compound	space group	system	theory	result
Zr4Se7S	Cm	-	rVV10	highest zone-centre vibration of the computed cell 286.9 cm⁻¹; energy of mixing from ZrS2 and ZrSe2 in the P63mc structure 1.031 meV/atom
Cs2NaAsCl6	Fm-3m	-	DFT (LDA)	highest zone-centre vibration of the computed cell 291.3 cm⁻¹
TiAgIn intermetallic	F-43m	-	PET-MAD-S 1.6 (machine-learned potential)	highest zone-centre vibration of the computed cell 218.8 cm⁻¹
manganese platinum bromide MnPtBr6	R-3	-	DFT-HSE06	highest zone-centre vibration of the computed cell 231.7 cm⁻¹
silver mercury tin selenide Ag2HgSnSe4	I-42m	-	DFT-PBEsol	highest zone-centre vibration of the computed cell 220.0 cm⁻¹
Y2S2Te	Immm	-	SevenNet-l3i5 (machine-learned potential)	highest zone-centre vibration of the computed cell 297.7 cm⁻¹
SiSeS	P2_1	-	MACE-MPA-0+D3(BJ) (machine-learned potential)	highest zone-centre vibration of the computed cell 521.1 cm⁻¹; energy of mixing from SiS2 and SiSe2 in the P21/c structure 7.830 meV/atom
Au2CdSiS4	I-42m	-	PET-OMat-S (machine-learned potential)	highest zone-centre vibration of the computed cell 459.4 cm⁻¹
gadolinium oxide Gd2O3	R-3c	-	MACE-MPA-0 (machine-learned potential)	highest zone-centre vibration of the computed cell 534.2 cm⁻¹
lanthanum platinum bromide LaPtBr	P-3m1	-	PET-OMat-S+D3(BJ) (machine-learned potential)	highest zone-centre vibration of the computed cell 176.3 cm⁻¹
FeP2	Immm	-	PET-OMat-S (machine-learned potential)	highest zone-centre vibration of the computed cell 393.6 cm⁻¹
cubic SrF2	Fm-3m	-	DFT-r2SCAN	highest zone-centre vibration of the computed cell 288.5 cm⁻¹
Ba2SiGeSe6	C2	-	MACE-MPA-0+D3(BJ) (machine-learned potential)	highest zone-centre vibration of the computed cell 433.2 cm⁻¹
Al3InNP3	Cm	-	DFT-r2SCAN	highest zone-centre vibration of the computed cell 685.0 cm⁻¹; energy of mixing from In4NP3 and Al4NP3 in the Cm structure -35.81 meV/atom
LaVO4	I41/a	-	DFT-HSE06	highest zone-centre vibration of the computed cell 878.8 cm⁻¹
strontium bismuth sulfide Sr2Bi2S5	C2/m	-	DFT-r2SCAN	highest zone-centre vibration of the computed cell 277.4 cm⁻¹
Ag2Al2SeS3	C2	-	DFT-HSE06	highest zone-centre vibration of the computed cell 437.0 cm⁻¹; energy of mixing from AgAlSe2 and AgAlS2 in the I-42d structure 3.742 meV/atom
barium strontium magnesium germanide BaSrMg2Ge2	P4mm	-	PET-OMat-S (machine-learned potential)	highest zone-centre vibration of the computed cell 255.8 cm⁻¹
BaPb3Sb2O	I4mm	-	SevenNet-0 (machine-learned potential)	highest zone-centre vibration of the computed cell 294.1 cm⁻¹
scandium hafnium nitride Sc2HfN2	Immm	-	PET-OMat-S (machine-learned potential)	highest zone-centre vibration of the computed cell 517.6 cm⁻¹
Cu2SnS3	Imm2	-	DFT-r2SCAN	highest zone-centre vibration of the computed cell 353.9 cm⁻¹
Ca3La3AsP2S3	Cm	-	DFT-HSE06	highest zone-centre vibration of the computed cell 266.8 cm⁻¹; energy of mixing from CaLaAsS and CaLaPS in the R3m structure 1.030 meV/atom
Ca4SiGeO8	F222	-	DFT-HSE06	highest zone-centre vibration of the computed cell 913.4 cm⁻¹
GaGeS	C2/m	-	r²SCAN+rVV10	highest zone-centre vibration of the computed cell 329.7 cm⁻¹
CaPd2AsP3	Imm2	-	PET-MAD-S 1.6 (machine-learned potential)	highest zone-centre vibration of the computed cell 491.4 cm⁻¹
cerium zirconium palladium antimonide CeZrPd2Sb2	C2/m	uniaxial [11-20] strain of -3%	SevenNet-l3i5 (machine-learned potential)	highest zone-centre vibration of the computed cell 182.5 cm⁻¹; energy relative to the unstrained cell 5.936 meV/atom; uniaxial stress, positive in tension -2.779 GPa
HfZrN2Se	C2/m	-	DFT-HSE06	highest zone-centre vibration of the computed cell 691.2 cm⁻¹; energy of mixing from Hf2N2Se and Zr2N2Se in the P-3m1 structure 0.217 meV/atom
aluminum selenide AlSe2	C2/m	-	r²SCAN+D3(BJ)	highest zone-centre vibration of the computed cell 393.9 cm⁻¹
RbAsCl4	C2	-	DFT-r2SCAN	highest zone-centre vibration of the computed cell 380.0 cm⁻¹
Zn2Sn2Sb3P	C2	-	DFT-r2SCAN	highest zone-centre vibration of the computed cell 314.1 cm⁻¹; energy of mixing from ZnSnP2 and ZnSnSb2 in the I-42d structure 22.52 meV/atom
Lu2ScInGaN5	Imm2	-	SevenNet-0+D3(BJ) (machine-learned potential)	highest zone-centre vibration of the computed cell 561.7 cm⁻¹
Mg5CdTe2SSe3	Pmm2	-	PET-OMat-S (machine-learned potential)	highest zone-centre vibration of the computed cell 287.9 cm⁻¹